Computed values

amorphous indium gallium oxide with an atomic In:Ga ratio of 3:1, O atom (bonded to 4 In; 2.27 Å from the defect) at an O vacancy (charge +2; the missing O was bonded to 3 In and 1 Ga; nearest metals In at 1.9 Å, In at 2.2 Å, Ga at 2.4 Å, In at 2.6 Å and In at 3.3 Å) / LAK on r²SCAN geometries (remark: such values missed their lab check; a learned potential made the glass) / C_Q(¹⁷O): 4.21 MHz
amorphous gallium zinc oxide with an atomic Ga:Zn ratio of 1:5, O atom (bonded to 4 Zn; 2.71 Å from the defect) at interstitial H (charge -1; as H on metal; nearest metals Zn at 1.6 Å, Zn at 1.6 Å, Zn at 2.8 Å, Zn at 2.9 Å and Zn at 3.2 Å) / DFT (r2SCAN) (remark: not checked against measurements; a learned potential made the glass; usually not the lowest form at this charge; includes a lasting rearrangement of the glass; without the cell's charged background, about 0.2 eV higher per unit of positive charge; with the core hole its sign may differ) / O 1s binding energy shift in the initial-state approximation, relative to the O mean in the pristine film: -0.14 eV / defect-induced initial-state shift in the O 1s binding energy of the same atom: -0.06 eV
amorphous oxide with a metal composition of In:Ga:Zn = 1:4:1, O atom (bonded to 1 In, 2 Ga and 1 Zn; 2.44 Å from the defect) at an O vacancy holding one H (charge -1; as H on metal; the missing O was bonded to 1 In, 2 Ga and 1 Zn; nearest metals Ga at 1.7 Å, Zn at 2.1 Å, In at 2.3 Å, Ga at 2.6 Å and Ga at 3.4 Å) / DFT (r2SCAN) (remark: not checked against measurements; a learned potential made the glass; metals trap two of the electrons, and in HSE06 such forms are almost never as stable as charge +1; includes a lasting rearrangement of the glass; without the cell's charged background, about 0.2 eV higher per unit of positive charge; with the core hole its sign may differ) / O 1s binding energy shift in the initial-state approximation, relative to the O mean in the pristine film: 0.63 eV / defect-induced initial-state shift in the O 1s binding energy of the same atom: 0.16 eV
elementary step CH<sub>4</sub>* → CH<sub>3</sub>* + H* at the Si/Ti-terminated (0001) surface of Ti<sub>5</sub>Si<sub>3</sub> / harmonic transition-state theory on optB88-vdW//rev-vdW-DF2 (remark: the same calculation in rev-vdW-DF2 missed its lab check on barriers; the program warned about an electronic state) / lg(k<sub>fwd</sub>/s⁻¹) at 200 °C: 7.4 / lg(k<sub>fwd</sub>/s⁻¹) at 300 °C: 8.0 / lg(k<sub>fwd</sub>/s⁻¹) at 400 °C: 8.5 / log10 of the reverse rate constant in s⁻¹ at 300 °C, per site at unit coverages: -6.4 / log10 of the reactive uptake coefficient per gas-surface collision at T = 300 °C: -4.0
post-reaction complex for the gas-phase ligand metathesis In(C<sub>2</sub>H<sub>5</sub>)F<sub>2</sub> + Zn(C<sub>2</sub>H<sub>5</sub>)<sub>2</sub> → In(C<sub>2</sub>H<sub>5</sub>)<sub>2</sub>F + Zn(C<sub>2</sub>H<sub>5</sub>)F, 2S+1 = 1 / ωB97M-V//ωB97X-D3(BJ) (remark: not checked against measurements) / enthalpy relative to the separated reactants at 298 K: -200.4 kJ/mol
monoclinic HfO2 [P21/c], Sr on Hf's site next to interstitial Li, charge 0, spin 1/2, about C1 symmetry, nucleus: O with 3 Hf at 2.03 to 2.13 Å, 2.77 Å from the atom with the most spin / DD-PBE0 on HSE06 geometries (remark: this charge is never the stable one) / a<sub>iso</sub>(¹⁷O): -3.39 MHz / ¹⁷O dipolar hyperfine coupling T (A∥ = a<sub>iso</sub> + 2T): -3.38 MHz / local spin population from Voronoi analysis: 0.018 electrons
4H-carborundum [No. 186], As substituting for Si next to the H interstitial (As<sub>Si</sub>–H<sub>i</sub>), cubic-like Si lattice site (k), N↑ − N↓ = 0 at charge +2 and 1 at charge +1 (moments in μB), local-minimum but not lowest-energy structure at charge +2 / DFT (r2SCAN) (remark: one charge is never the lowest (negative U); the pair isn't bound at some charges; this method missed its lab check) / trap level E<sub>t</sub> − E<sub>v</sub> (+2/+1): 1.25 eV / trap depth E<sub>c</sub> − E<sub>t</sub> (+2/+1): 1.36 eV
NiSi [Pnma], Pt migration by the vacancy mechanism, starting from Pt on Si's site and a vacancy of Si, whose lowest pair has Pt moved to Ni's site, axes b < a < c / DFT (r2SCAN) (remark: this method missed its lab check; may not be converged with the cell's size) / activation energy of diffusion at a fixed vacancy concentration: 1.04 eV
a-Al<sub>2</sub>O<sub>3</sub> functionalized with OH at 7.2 groups/nm², F atom (in F5W; bonded to W; accepting 2 H bonds from O; one of 4 alike) of the adsorbed product of the step O-H* + WF6 → O-WF5* + HF, areal coverage of 0.90 per square nanometer / HSE06 ΔSCF on r²SCAN+rVV10 geometries (remark: its lab check passed, but had no case like this; one small patch, and a learned potential made the glass; the surface is metastable, as it has a lower form; the product may have lower forms) / BE(F 1s) relative to E<sub>vac</sub> of the surface prior to adsorption (single-line experimental calibration): 690.98 eV
amorphous In-Zn oxide (In:Zn = 1:3), O atom (bonded to 1 In and 3 Zn; 2.75 Å from the defect) at interstitial H (charge +1; as a hydroxyl; nearest metals Zn at 2.4 Å, In at 2.5 Å, Zn at 2.5 Å, In at 2.6 Å and Zn at 3.0 Å) / DFT (r2SCAN) (remark: such values missed their lab check; a learned potential made the glass) / C_Q(¹⁷O): -2.68 MHz / asymmetry parameter η of the electric field gradient tensor: 0.46
bare wurtzite ZnO(10-10), ordered monolayer of the amine C12H27N (R-NH2 → RNH2*, R = dodecyl), 3.98 molecules per nm², 2 per cell / rev-vdW-DF2 (remark: this kind of calculation missed its lab check; such tilts were far too large) / average cant angle of the tails, measured from the surface normal: 47 °
amorphous indium zinc oxide with an atomic In:Zn ratio of 2:1, In atom (bonded to 5 O at 2.09 to 2.15 Å), defect-free, melt-quenched sample 6 / HSE06 on r²SCAN geometries (remark: such values missed their lab check, which had only other elements; a learned potential made the glass) / ¹¹⁵In nuclear quadrupole coupling constant (C_Q): 140 MHz
amorphous indium gallium oxide with an atomic In:Ga ratio of 1:1, metal with a share of the trapped electrons at interstitial H (charge -1; with two electrons trapped on metals) / HSE06 ΔSCF on r²SCAN geometries (remark: not checked against measurements; a learned potential made the glass; some sites may ionize in a larger cell; most sites include a lasting rearrangement of the glass; most sites are probably less stable than at charge +1) / Ga 2p binding energy shift scatter (1σ, 11 sites where the selected atom is Ga): 0.35 eV
amorphous indium zinc oxide with an atomic In:Zn ratio of 5:1, O atom (bonded to 4 In at 2.14 to 2.29 Å), defect-free, melt-quenched sample 4 / HSE06 on r²SCAN geometries (remark: such values missed their lab check; a learned potential made the glass) / C_Q(¹⁷O): 1.91 MHz
amorphous LaAlO<sub>3</sub> network, reaction Al-O + HCl → Al-Cl + H-O of one molecule with one Al-O bond, at one 1.74 Å bond picked for a low transition state and for a low product, with the attacked Al bonded to 4 O, and the leaving O to 2 Al and 1 La at angles of 121° and 143° to the bond / r²SCAN+rVV10 (remark: a learned potential made the glass; other bonds change too; the molecule splits at another bond first; the attacked bond doesn't fully break) / ΔZPE of reaction (vs. free molecule + bare glass): 0.12 eV
H-saturated Si(100)-2×1 (two H per dimer, one on each Si), band of the C-C stretch of CH3 bonded to C (the 3rd highest in wavenumber of 3 such; 2 modes per cell) at the reacting site after the step Si-H* + Mo(NtBu)2(NMe2)2 → Si-Mo(NtBu)2(NMe2)* + HNMe2, 1.2 nm² supercell / r²SCAN+rVV10 (remark: the product may have lower forms) / harmonic freq. (intensity-weighted avg.): 815 1/cm / harmonic frequency with H replaced by D: 704 1/cm
Cr-doped rocksalt GaN with 25% of the cation sites substituted, no applied stress, one SQS realization with cell contents Ga<sub>36</sub>Cr<sub>12</sub>N<sub>48</sub> / DFT (LDA) (remark: not checked against measurements; an electronic state is unsure) / a: 4.167 Å
Sn-substituted InN (P63mc, In-site dopant fraction 1.39%, dopant density 4.5×10²⁰ cm⁻³), regularly spaced neutral dopants, constrained to the pristine r2SCAN cell, no SO coupling / TASK on r²SCAN geometries (remark: not checked against measurements) / band velocity renormalization v/v<sub>undoped</sub> at the Fermi surface (corrected for Brillouin-zone folding): 1 / Bloch character of the unfolded band at the Fermi energy: 99 % / Sn band character at E<sub>F</sub>: 0.9 % / pre-doping band weight on the replaced atom at E<sub>F</sub>: 0.5 %
amorphous gallium zinc oxide with an atomic Ga:Zn ratio of 2:1, Ga atom (bonded to 3 O; to 4 O without the defect; 1.84 Å from the defect) at an O vacancy (charge 0; the missing O was bonded to 2 Ga and 1 Zn; nearest metals Zn at 1.5 Å, Ga at 1.6 Å, Ga at 1.8 Å, Ga at 3.1 Å and Ga at 3.3 Å) / DFT (r2SCAN) (remark: not checked against measurements; a learned potential made the glass; with the core hole its sign may differ) / Ga 1s binding energy shift in the initial-state approximation, relative to the Ga mean in the pristine film: -0.09 eV / defect-induced initial-state shift in the Ga 1s binding energy of the same atom: 0.34 eV
Ti2N [P42/mnm], anti-rutile-type structure, in shear on (010) along [001], other stresses relaxed / DFT (r2SCAN) / small-strain shear modulus: 153 GPa
zinc-blende gallium monoarsenide [No. 216], As antisite on the Ga site next to a Ga antisite on the As site (As<sub>Ga</sub>–Ga<sub>As</sub>), charge -1, spin 1/2, about C3v symmetry, nucleus: Ga with 4 As at 2.45 to 2.46 Å, 9.32 Å from the atom with the most spin / r²SCAN on HSE06 geometries (remark: this charge is never the stable one) / local spin population from Voronoi analysis: 0.002 electrons
AlN(10-10), with one OH on each top Al and one H on each top N, adsorbed product of the step O-H* + SiH3(NiPr2) → O-SiH3* + HNiPr2, coverage 1.08 per nm² / r²SCAN on r²SCAN+rVV10 geometries (remark: the surface is metastable, as it has a lower form; the product may have lower forms) / ΔE<sub>vac</sub> relative to the adsorbate-free surface: 0.16 eV
B/Ir(100) adlayer system with atomic B, 1.19 nm² surface supercell / optB88-vdW//rev-vdW-DF2 (remark: the surface itself rearranges; lies above a mixture of thinner and denser layers in rev-vdW-DF2) / mean energy of formation per adsorbate from BH<sub>3</sub>(g) and H<sub>2</sub>(g) at 13.4 per nm²: -1.66 eV
gaseous ethanol (EtOH), C atom (bonded to 3 H and C), gas phase, single molecule / all-electron r²SCAN ΔSCF on r²SCAN+rVV10 geometries / C 1s binding energy shift relative to C bonded to 4 H in gas-phase CH<sub>4</sub>: -0.11 eV
amorphous gallium zinc oxide with an atomic Ga:Zn ratio of 5:1, Ga atom (bonded to 4 O; 3.96 Å from the defect) at interstitial H (charge +1; as a hydroxyl; nearest metals Ga at 2.3 Å, Zn at 2.3 Å, Ga at 2.6 Å, Ga at 2.7 Å and Ga at 2.8 Å) / DFT (r2SCAN) (remark: not checked against measurements; a learned potential made the glass; includes a lasting rearrangement of the glass; without the cell's charged background, about 0.2 eV higher per unit of positive charge; with the core hole its sign may differ) / Ga 1s binding energy shift in the initial-state approximation, relative to the Ga mean in the pristine film: -0.20 eV / defect-induced initial-state shift in the Ga 1s binding energy of the same atom: 0.04 eV
a C vacancy near the interface of SiO2 on the polar faces of 4H-SiC (model 3), 5.8 Å into the 4H-SiC from interface 2, the C face, (000-1), of 4H-SiC against SiO2, at a site bonded to 4 Si, Fermi level at the VBM of 4H-SiC, against graphite / DFT (r2SCAN) (remark: one site in one model; not checked against measurements) / E^f (q = +2): 2.41 eV / E^f (q = +1): 3.48 eV / E^f (q = 0): 4.78 eV / E^f (q = -1): 7.10 eV / E^f (q = -2): 9.44 eV
Mg-Ti co-doped h-BN-like AlN (16.7% Mg, 16.7% Ti of cation sites), constrained to be planar, in-plane cell vectors of the wurtzite phase's (0001) plane scaled by +2% biaxial strain, one special quasi-random Al<sub>32</sub>Mg<sub>8</sub>Ti<sub>8</sub>N<sub>48</sub> cell / DFT (LDA) (remark: not checked against measurements) / a: 3.232 Å / unit-cell dimension along the c axis: 4.268 Å
α-AlF3(01-12) at its sixfold site, reaction Al* + 3 F* + 2 SiH4(g) → Al vacancy + AlH2F(g) + 2 SiH3F(g) at a top Al atom (originally bonded to 6 F), 1.92 nm² cell / HSE06-D3(BJ)//r²SCAN+rVV10 (remark: r2SCAN+rVV10 missed its lab check on which materials etch) / overall reaction energy, normalized per atom removed: 6.41 eV
tungsten diffusing along a symmetric Σ3 (111)[1-10] tilt grain boundary in BCC molybdenum / DFT (PBEsol) (remark: the same calculation in r2SCAN missed its lab check) / E(substitutional W) − E(most stable W state there): 0.00 eV / E(W_Mo + V_Mo pair) − E(most stable W state there): 1.09 eV / ΔE of the W interstitial or interstitialcy vs. the most stable W configuration there: 1.17 eV
gallium(III) antimonide [No. 216], (111) coherent twin boundary, rotational twin / PBEsol on r²SCAN geometries / fault-induced potential step ΔV (electron potential energy), crossing towards the cation face: -0.008 eV
*(CH<sub>3</sub>)<sub>3</sub>CNH<sub>2</sub> → *CH<sub>3</sub>C(CH<sub>2</sub>)(CH<sub>3</sub>)NH<sub>2</sub> + *H on PF<sub>3</sub>*-precovered Rh(111), 3.0 PF<sub>3</sub>* nm⁻², 1.01 nm² surface supercell / harmonic transition-state theory on r²SCAN+rVV10//rev-vdW-DF2 (remark: the same calculation in rev-vdW-DF2 missed its lab check on clean surfaces' barriers; the slab's lower magnetic state isn't used; may be too fast, as any rise to the separated fragments isn't counted) / lg(k<sub>fwd</sub>/s⁻¹) at 200 °C: 5.2 / lg(k<sub>fwd</sub>/s⁻¹) at 300 °C: 6.4 / lg(k<sub>fwd</sub>/s⁻¹) at 400 °C: 7.3
the gas-phase protolysis SiF4 + CH3CH2OH → SiF3OCH2CH3 + HF / ωB97M-V//ωB97X-D3(BJ) (remark: this method missed its lab check on activation energies) / ΔH‡ (298 K, singlet path, vs. separated reactants): 67.9 kJ/mol